DFT results

formula, symmetry, theory, remark, mixing energy relative to Sr₂Ir₂GaGe and Sr₂Ir₂GaSi in the P4mm structure [meV per atom]
Sr₄Ir₄Ga₂SiGe, "I4mm, #107", SCAN, doubtful: it includes the strain energy of another functional's geometry, -0.959